According to HISS+SOC, NbPd2Al in P4/mmm has a volume of 15.0 Å³ per atom.

At the PET-OMat-S (machine-learned potential) level, CaPtCuSi2 in I-4m2, #119 shows a volume of 17.0 Å³ per atom.

At the DFT (LDA) level, CoI3 in R-3 (at 6 GPa) shows a volume of 24.3 Å³ per atom.

According to SOGGA, MgCd5S2Te4 in P3m1, #156 has a volume of 30.3 Å³ per atom.

According to mBEEF, BeZnS2 in I-42d has a volume of 17.0 Å³ per atom.

At the N12 level, SrAg2Se2 in I4/mmm, #139 shows a volume of 22.9 Å³ per atom.

At the DFT-PBEsol level, SrMgCd5 in I-4m2, #119 shows a volume of 23.0 Å³ per atom.

At the PET-OMAD-S+D3(BJ) (machine-learned potential) level, HfZr2S2Se4 in P3m1, #156 ((0001) biaxial strain, ε = +1.5%) shows a volume of 22.3 Å³ per atom.

At the hybrid DFT (HSE06) level, La2NBi in P4/nmm, #129 shows a volume of 27.7 Å³ per atom.

At the AM05 level, PdGeTe in F-43m, #216 shows a volume of 21.5 Å³ per atom.

At the DFT-PBEsol level, TaNb2C2 in Immm, #71 shows a volume of 12.8 Å³ per atom.

At the HSE06+D3(BJ) level, ZrTaS4 in Cm, #8 shows a volume of 19.6 Å³ per atom.

At the SOGGA level, LaFe2In2B in P4/mmm, #123 shows a volume of 16.6 Å³ per atom.

According to PET-OMat-S (machine-learned potential), Hf7Ir in I4/mmm, #139 has a volume of 20.7 Å³ per atom.

At the DFT-PBEsol level, YPdP in P63/mmc, #194 shows a volume of 18.3 Å³ per atom.

According to mBEEF, Ti4RhCu3 in P4mm, #99 has a volume of 14.2 Å³ per atom.